Q: What does HSE06+D3(BJ) give for a copper dopant on a selenium site (site 1 of 3) in HfSe<sub>3</sub> [P2<sub>1</sub>/m] (1 in 24) (remark: doubtful)?
A: The ΔE<sub>sub</sub> is 0.77 eV.

Task: estimate the DFT-HSE06 result for a phosphorus dopant on a sulfur site (site 1 of 2) in Sc<sub>2</sub>S<sub>3</sub> [C2/c] (1 in 30).
Answer: calculated largest energy gap near the Fermi level 1.546 eV, calculated electronic gap between occupied and empty levels 1.546 eV and total magnetic moment per cell 1 μB
When undoped Sc2S3 (Fddd) is measured, the band gap is 2.8 eV.

Task: estimate the EV93 result for a (010)-oriented SbAlTe<sub>3</sub> surface [P2<sub>1</sub>/m] (6.1 Å film).
Answer: electron affinity χ 3.96 eV

Task: estimate the DFT-PBEsol result for the neutral gallium vacancy (site 5 of 5) in Ga<sub>5</sub>Al<sub>2</sub>As<sub>6</sub>Sb [R3m] (42-atom cell, from the pure elements) (remark: doubtful: it relaxed to a cell whose proportions differ from the given one's by over 8%).
Answer: defect formation energy 3.14 eV